Computed values

hydroxylated ZrO2 (monoclinic) (-111), 4.5 bridging OH/nm^2, reaction O-H* + O-Zr(NEtMe)3* → (O)2Zr(NEtMe)2* + HNEtMe (later ligand exchange; following O-H* + Zr(NEtMe)4 → O-Zr(NEtMe)3* + HNEtMe; the grafted Zr is bonded to two O of the surface), 1.33 nm² cell / transition-state theory on rev-vdW-DF2//r2SCAN+rVV10 (remark: r2SCAN+rVV10 missed its lab check on barriers; the products lie above the transition state) / log10 of the rate constant in s⁻¹ at 100 °C: 0.9 / log10 of the rate constant in s⁻¹ at 200 °C: 3.6 / log10 of the rate constant in s⁻¹ at 300 °C: 5.3 / log10 of the rate constant in s⁻¹ at 400 °C: 6.5
β-phase Si3N4 (0001) surface functionalized with NH2 at 6.0 groups/nm² and NH at 6.0 groups/nm², etch step (*N)2(*NH)SiCl + HF(g) → (*N)2(*NH)SiF + HCl(g) (HF replacing Cl), 1.50 nm² cell / HSE06-D3(BJ)//r2SCAN+rVV10 (remark: not checked against measurements) / pre-reaction adsorption energy (negative = favorable): -0.47 eV / overall reaction energy (isolated reactants to isolated products): -0.42 eV / final-state energy relative to the separated reactants (products still adsorbed): -0.81 eV / desorption energy of the gas-phase product: 0.39 eV
a-In–Ga–Zn–O with cation ratio In:Ga:Zn = 1:3:6, O atom (neighbours Ga at 1.94 Å (which has 5 O), Zn at 1.95 Å (3 O), Zn at 2.05 Å (5 O), In at 2.23 Å (6 O); 3.09 Å from the defect) at an O vacancy (charge +1; the missing O was bonded to 1 Ga and 3 Zn; nearest metals Zn at 1.8 Å, Zn at 2.1 Å, Zn at 2.3 Å, Ga at 2.7 Å and Zn at 2.9 Å) / r²SCAN (remark: not checked against measurements; a learned potential made the glass; this form is never the stable one in HSE06) / A_iso(¹⁷O): -37.7 MHz / smallest-magnitude principal component of the oxygen-17 hyperfine interaction: -28.9 MHz / ¹⁷O hyperfine principal value (intermediate in magnitude): -29.2 MHz / principal ¹⁷O hyperfine coupling constant of largest magnitude: -55.0 MHz
amorphous In-Zn oxide (In:Zn = 1:1), In atom (bonded to 6 O; 2.69 Å from the defect) at interstitial H (charge -1; as H on metal; nearest metals In at 1.7 Å, In at 1.9 Å, In at 2.7 Å, In at 2.8 Å and In at 3.4 Å) / r²SCAN (remark: such values missed their lab check, which had only other elements; a learned potential made the glass; usually not the lowest form at this charge) / ¹¹⁵In quadrupole coupling C_Q (eQV_zz/h): -149 MHz / EFG tensor asymmetry: 0.20
magnesium- and zirconium-codoped wurtzite AlN, with 8.33% and 8.33% of cation sites occupied, respectively, (0001) film at 0% biaxial strain, one quasi-random Al40Mg4Zr4N48 cell / GGA-PBEsol (remark: not checked against measurements) / lattice constant a: 3.183 Å / cell parameter c: 5.007 Å
N on O's site in amorphous Ga-Zn oxide (Ga:Zn = 1:5), charge -1, as a nitride ion, with N bonded to Zn at 1.88 Å, Zn at 1.92 Å, Zn at 1.94 Å, Zn at 2.03 Å / r²SCAN (remark: a learned potential made the glass) / highest harmonic vibrational frequency of the defect atoms (host fixed): 675 cm-1 / Bader charge on that N atom: -1.54 e
R-stacked bilayer MoSe2 halfway between the AbA BcB and AbA CaC stackings, at +1% biaxial strain, sites lettered from the bottom, anions in capitals / optB86b-vdW (remark: not checked against measurements; sensitive to the choice of valence shells) / energy measured from that of the AbA BcB registry: 17.61 meV per unit cell / perpendicular distance between facing atomic planes of neighbouring layers: 3.269 Å
gas-phase dissociation CF2=CFCH=CH2⁻ → CF2CFCHCH⁻ + H, parent molecule: 1,1,2-trifluoro-1,3-butadiene / ωB97M-V//ωB97X-D3(BJ) (remark: not checked against measurements) / ΔE_diss(0 K): 3.36 eV
loss of one H atom from adsorbed Ru(OH) to the Ru(0001) surface, leaving RuO* and H* / rev-vdW-DF2 / breaking O-H bond distance at the TS: 1.39 Å / ν_imag of the transition state (magnitude, slab frozen): 1359 cm-1 / Bader charge on the adsorbate in the transition state (net): -0.37 e / ZPE correction to Ea,fwd: -0.17 eV
an adlayer of atomic C on Al/Co-terminated CoAl(110), 0.91 nm² cell / optB88-vdW//rev-vdW-DF2 (remark: not checked against measurements) / adlayer formation energy per adsorbate at 1.1/nm², with gaseous CH4 and H2 as reference states: 1.51 eV / adlayer formation energy per adsorbate at 4.4/nm², with gaseous CH4 and H2 as reference states: 1.68 eV / adlayer formation energy per adsorbate at 5.5/nm², with gaseous CH4 and H2 as reference states: 1.96 eV / adlayer formation energy per adsorbate at 6.6/nm², with gaseous CH4 and H2 as reference states: 2.13 eV
V_O near the Al2O3/In0.5Ga0.5As(001) interface (As-terminated In0.5Ga0.5As), 5.2 Å into the amorphous Al2O3 from interface 1, the upper As-terminated (001) face of In0.5Ga0.5As against Al2O3, total charge +1, reaction: H in the O vacancy → the vacancy + H on a nearby anion / HSE (remark: one path at one site in one model; the products have a lower arrangement; not checked against measurements) / reverse activation energy: 0.21 eV / reaction energy, ΔE: 2.94 eV
gas-phase dissociation InMe(NCO) → In(NCO) + CH3 / ωB97M-V//ωB97X-D3(BJ) (remark: not checked against measurements) / 0 K bond dissociation energy: 0.66 eV
bare (111)-oriented copper surface, F atom (bonded to Ge) of intact adsorbed GeF4, coverage 1.14 per nm² / RPBE ΔSCF on r2SCAN+rVV10 geometries (remark: its lab check passed, but had no case like this; at best metastable, as a reacted form is lower) / Fermi-referenced F 1s XPS binding energy calibrated to a single measured peak: 683.99 eV
the gas-phase ion-pair formation e⁻ + CF2ClCF2Cl → CF2Cl⁺ + CF2Cl⁻ + e⁻, parent molecule: 1,2-dichlorotetrafluoroethane / B2GP-PLYP-D3(BJ)//ωB97X-D3(BJ) (remark: not checked against measurements) / thermochemical onset at 0 K: 10.22 eV
gaseous RhHF2, name: difluorohydridorhodium / ωB97M-V//ωB97X-D3(BJ) / Rh 4d component of the MO emptied upon vertical ionization: 70 % / F 2p component of the MO emptied upon vertical ionization: 16 % / Rh 5s component of the MO emptied upon vertical ionization: 8 % / H 1s component of the MO emptied upon vertical ionization: 5 % / r.m.s. radius of the orbital that loses an electron on vertical ionisation: 1.2 Å
V_O + 2 H near the a-HfO2/a-InGaZn4O7 interface, 1.8 Å into the amorphous HfO2 from interface 1 / r²SCAN (remark: one site in one model; the defect moves or rebonds away from this site; a lower structure may be missing; the passivant doesn't stay bonded at the defect; not checked against measurements) / DFT reaction energy of passivation against H2 molecules, EF at mid-gap in amorphous InGaZn4O7 (negative values exothermic): -2.28 eV
interstitial H in non-crystalline In-Zn oxide of metal ratio In:Zn = 2:1, charge -1, with H bonded to In at 1.80 Å, In at 1.92 Å, and 2.56 Å from the nearest O / r²SCAN (remark: a learned potential made the glass; this method's wavenumbers just missed their lab check) / highest hydrogen mode frequency, harmonic: 1675 cm-1 / q_Bader(H): -0.43 e
reaction chain-C6* → CCCCC* + C* on Al/Rh-terminated RhAl(110), chain-C6: a chain of bare carbon atoms / harmonic transition-state theory on optB88-vdW//rev-vdW-DF2 (remark: the same calculation in rev-vdW-DF2 missed its lab check on barriers) / log10(k1/s⁻¹), forward step, T = 200 °C: -13.7 / log10(k1/s⁻¹), forward step, T = 300 °C: -9.1 / log10(k1/s⁻¹), forward step, T = 400 °C: -5.9 / log10 kb (s⁻¹ per site, unit coverages) at 300 °C: 2.4
wurtzite-structure Al0.83Sc0.17N with 8.33% of its cation sites occupied by In, stress-free, one quasi-random Al36Sc8In4N48 cell / GGA-PBEsol (remark: not checked against measurements) / lattice constant a: 3.218 Å / cell parameter c: 5.072 Å
splitting of surface-bound CH2 into surface-bound CH and one hydrogen adatom on the (001) face of beta-Mo2N terminated by molybdenum and nitrogen / rev-vdW-DF2 / breaking C-H bond distance at the TS: 1.48 Å / ν_imag of the transition state (magnitude, slab frozen): 785 cm-1 / Bader charge on the adsorbate in the transition state (net): -0.95 e / ZPE correction to Ea,fwd: -0.06 eV
N on S's site beside a vacancy of S across the layer in free-standing monolayer 2H-WS2 / rev-vdW-DF2 (remark: not checked against measurements) / neutral formation energy from N2 gas and α-S: 4.22 eV
the gas-phase dissociation ZnEt2⁺ → ZnEt + C2H5⁺ / ωB97M-V//ωB97X-D3(BJ) (remark: not checked against measurements) / ΔE_diss(0 K): 2.61 eV
a-InGaZnO4 at a low density of 5.53 g/cm³, O atom (bonded to 2 In and 1 Ga; 3.33 Å from the defect) at an O vacancy holding one H (charge +1; as H on metal; the missing O was bonded to 1 In, 1 Ga and 2 Zn; nearest metals Ga at 1.9 Å, Zn at 2.0 Å, In at 2.3 Å, Zn at 2.6 Å and Ga at 3.5 Å) / LAK on r2SCAN geometries (remark: such values missed their lab check; a learned potential made the glass) / C_Q (e²qQ/h) of ¹⁷O: 3.99 MHz
tricarbonyl(2,3-dimethylbutadiene)ruthenium adsorbed on bare monoclinic WO3(001), coverage 0.92 per nm², intact / HSE06-D3//r2SCAN+rVV10 (remark: not checked against measurements) / binding energy to the surface (negative if bound): -1.07 eV
fluorinated α-Al2O3(0001) (15.3 bridging F/nm²) with adsorbed SnCl4, coverage 0.73 per nm², intact / r2SCAN+rVV10 (remark: not checked against measurements) / binding energy to the surface (negative if bound): -0.36 eV
slab model of the tetragonal HfO2 (110) surface (P42/nmc, free-standing, 6 cation layers), indexed on a 3.6 × 3.6 × 5.2 Å cell, with 2 HF taken up on each face per 26 Å² cell / LDA on r2SCAN+rVV10 geometries (remark: not checked against measurements) / parent bulk phase energy with the monoclinic (P21/c) bulk set to zero: 114.6 meV per cation
bcc W Σ9(114)[1-10] symmetric tilt grain boundary containing interstitial P, one P atom per 0.21 nm² of boundary, pulled along its normal at 0 K with the lateral lattice held, 34-site bicrystal 4.5 Å across at its narrowest with boundaries 13 Å apart / GGA-PBEsol (remark: not checked against measurements; usually a few % past an instability) / peak normal stress σ_max in an ab initio tensile test: 29.9 GPa
Si dangling bond backed by two C and one N near the nitrided SiO2/4H-SiC(11-20) interface, 0.6 Å into the 4H-SiC from interface 2, total charge 0, reaction: Si-H → bare Si + H on a nearby anion / HSE06 + transition-state theory with a kT/h prefactor (remark: one path at one site in one model; this method missed its lab check) / log10 kf (kf in s⁻¹, ZPE-corrected) at 125 °C: -27.5 / log10 kf (kf in s⁻¹, ZPE-corrected) at 400 °C: -10.7 / log10 of the ZPE-corrected reverse rate constant in s⁻¹ at 125 °C: -4.0 / log10 of the ZPE-corrected reverse rate constant in s⁻¹ at 400 °C: 3.1
dissociation of gaseous ReO(NH2) into ReO and NH2 / ωB97M-V//ωB97X-D3(BJ) (remark: not checked against measurements; a ground state's spin is unsure; lacks the spin-orbit correction) / 0 K bond dissociation energy: 4.21 eV
near-interface Si dangling bond backed by three O, SiO2 on Si(110), 4.3 Å into the amorphous SiO2 from interface 2, total charge 0, reaction: Si• + HF → Si-F + H / r2SCAN + transition-state theory with a kT/h prefactor (remark: one path at one site in one model; the released atom ends up bonded, not free; may include a change elsewhere in the stack; the reactants have a lower arrangement; not checked against measurements) / log10 kf (kf in s⁻¹, ZPE-corrected) at 125 °C: 10.0 / log10 kf (kf in s⁻¹, ZPE-corrected) at 400 °C: 11.4
Ru on Rh(111)-supported pseudomorphic bilayer Ir (one adatom) / r2SCAN+rVV10 (remark: not checked against measurements; the program warned about an electronic state; functionals disagree on its spin; the slab's magnetism may be an artefact; the added element's arrangement is assumed) / minimum activation energy for surface diffusion by hopping: 0.226 eV
[FeCl3(OH)]²⁻ in aqueous solution, tetrahedral, quintet / B3LYP-D4/C-PCM with no outer waters / O–H distance for the bond involving the most positive hydrogen atom: 0.969 Å / zero-point vibrational energy: 37.0 kJ/mol / coordination number of Fe: 4